formula & method & remark & hole barrier [eV] \\
\hline
amorphous Nb0.7Zr0.3O2.35 on GaN & r2SCAN with hybrid band edges & a learned potential made the glass & 1.255 \\
amorphous Y$_{0.8}$Si$_{0.2}$O$_{1.16}$N$_{0.29}$/4H-SiC interface & r2SCAN with hybrid band edges & a learned potential made the glass & 0.933 \\
Cd$_{3}$Mo/amorphous ZrO$_{2}$ stack & r2SCAN with HSE06 band edges & a learned potential made the glass; doubtful & 4.022 \\
amorphous Sn$_{0.6}$Sc$_{0.4}$O$_{1.8}$/4H-SiC interface & r2SCAN with hybrid band edges & a learned potential made the glass & 1.993 \\
Ru$_{3}$Lu/amorphous HfO$_{2}$ stack & r2SCAN with HSE06 band edges & a learned potential made the glass; doubtful & 4.06 \\
HfMo on amorphous Al2O3 & r2SCAN with HSE06 band edges & a learned potential made the glass; doubtful & 4.597 \\
crystalline YZrN$_{2}$/amorphous Al$_{2}$O$_{3}$ stack, interfacial oxygen 2 nm⁻² & r2SCAN with HSE06 band edges & a learned potential made the glass; doubtful & 4.41 \\
amorphous La$_{0.6}$Ta$_{0.4}$O$_{1.9}$/4H-SiC interface & r2SCAN with hybrid band edges & a learned potential made the glass & 2.364 \\